CaZn3Ge2 [C2/m]
functional: DFT-LDA
remark: doubtful: it includes the strain energy of another functional's geometry
ΔE_f: -0.25 eV atom⁻¹

ReWCr10 [P-1]
functional: HSE
remark: doubtful: the reference from which the result counts may be unsound
ΔE_f: 0.87 eV atom⁻¹